According to PBEsol on r²SCAN+rVV10 geometries, a slab model of the orthorhombic Pca21 HfO2 (100) surface (free-standing, 6 cation layers) (2 Sc_Hf (top cation layer) + 1 V_O per 1×2 cell, cell area 51 Å², clean slab, polar axis ∥ [001]) (remark: the same calculation in r2SCAN+rVV10 missed its lab check; the doped film is only metastable with the dopants in the middle; includes a rearrangement of a face with the dopants in the middle) has a Sc dopant segregation energy from the center of the film (negative favors segregation) of -0.653 eV per Sc.
At the hybrid DFT (HSE06) level, Ga on Zr's site next to N on O's site in monoclinic ZrO2 (space group P21/c) (charge +1, spin 1/2, on the O site with 3 Zr at a mean 2.09 Å, about C1 symmetry, nucleus: N with 1 O at 1.38 Å, 1 Ga at 1.93 Å and 2 Zr at 2.23 to 2.95 Å, part of the defect and with the most spin) (remark: this charge is never the stable one) shows a spin-up minus spin-down p occupation in the atom's PAW sphere of 0.533 electrons.
At the r²SCAN with semicore states level, a Zn atom (bonded to 4 O at 1.94 to 2.03 Å) (the higher in coupling of 2 such) in Ga-Zn-O in the amorphous phase (Ga:Zn at. ratio 1:5) (quenched, defect-free, sample ID 7) (remark: such values missed their lab check; a learned potential made the glass) shows a ⁶⁷Zn quadrupole coupling C_Q (eQV_zz/h) of 23.0 MHz.
According to DFT (r2SCAN), a Ga atom (bonded to 3 O and 1 H; to 4 O without the defect; 1.73 Å from the defect) at an O vacancy holding one H (charge -1; as H on metal; the missing O was bonded to 2 Ga and 1 Zn; nearest metals Ga at 1.8 Å, Ga at 1.9 Å, Ga at 3.1 Å, Ga at 3.1 Å and Zn at 3.3 Å) in amorphous Ga-Zn oxide (Ga:Zn = 2:1) (remark: such values missed their lab check; a learned potential made the glass; metals trap two of the electrons) has a C_Q(⁷¹Ga) of -23.1 MHz and a quadrupolar asymmetry parameter ηQ of 0.84.